Computed values

When cubic mercury zinc indium oxide HgZnIn4O8 (F-43m, cubic) is calculated with HSE06@PBE, the calculated bandgap energy is 1.9 eV.